Computed values

interstitial H at the (101) twin boundary in MnP-type NiSi (one solute atom per 1.01 nm²) was studied in GGA-PBEsol (remark: not checked against measurements), where its segregation energy at the most stable site, relative to an interstitial site in bulk NiSi (negative = favourable) equals -0.76 eV.